First-principles data

When a free-standing (101) film of 12 cation layers cut from polar orthorhombic (Pca21) HfO2 (polar axis c, 1×2 cell, with 1 × (O²⁻ added on the positive face and O²⁻ taken off on the negative face) per 73 Å² cell) is calculated with r²SCAN+rVV10 (remark: not checked against measurements; the k-mesh can miss a band edge), the electron affinity of the P+ face measured from the bulk EC is 2.34 eV and the depth of the bulk conduction band minimum below the vacuum level of the negative polar face is 1.51 eV.
We ran one-shot HSE06 on r²SCAN+rVV10 orbitals and geometries on a Pca2_1 Hf0.5Zr0.5O2 (111) slab in vacuum (2 cation layers) (polar axis along c, alternating Hf and Zr planes, clean surfaces) (remark: not checked against measurements; the k-mesh can miss a band edge) and found that its electron affinity of the P+ face measured from the bulk EC is 1.83 eV and its depth of the bulk conduction band minimum below the vacuum level of the negative polar face is 2.59 eV.
When a vacuum-separated ZrO2 (112) slab containing 8 cation planes and constructed from the tetragonal structure (space group P42/nmc) (indexing cell: 3.6 × 3.6 × 5.2 Å, adsorbate: O (as peroxide), coverage per face: 3 O per 37 Å² cell) is calculated with r²SCAN+rVV10 (remark: not checked against measurements; the k-mesh can miss a band edge), the electron affinity (EA) based on the bulk conduction band edge, averaged over the top and bottom surfaces is 4.13 eV.